Simulation summary

r²SCAN+rVV10 predicts that ordered KNaSe1.5S1.5 in P21, monoclinic has a ρ of 3.02 g/cm³, an energy above the lowest-energy combination of other phases of 21 meV per atom and an E_coh per atom of 3.02 eV atom⁻¹.
r2SCAN meta-GGA gives Na2Sr(CO3)2 in P1, triclinic a heat of formation of -2.13 eV atom⁻¹.